Calculated properties

r2SCAN+rVV10 run on hydroxylated m-HfO2(-111) slab carrying 2.3 terminal OH and 2.3 bridging OH groups per square nanometre, reaction O-H* + SiH2(NHtBu)2 → O-SiH2(NHtBu)* + tBuNH2 (first ligand exchange), 1.31 nm² cell (remark: a more strongly bound state lies off this path; the gas binds more strongly elsewhere, from where a barrier would be higher; the saddle may be that of another motion) finished: ZPE correction to the activation energy relative to the adsorbed state = 0.04 eV
r2SCAN+rVV10 run on Si(100)-(2×1), with one OH and one H on each dimer, and every OH on the same side of the row, reaction O-H* + O-AlMe(OiPr)* → (O)2Al(OiPr)* + CH4 (later ligand exchange; following O-H* + AlMe2(OiPr) → O-AlMe(OiPr)* + CH4; the grafted Al is bonded to one O and one OH of the surface), 1.18 nm² cell finished: zero-point correction to the activation barrier = -0.11 eV, ΔZPE of the reaction to the separated products = -0.03 eV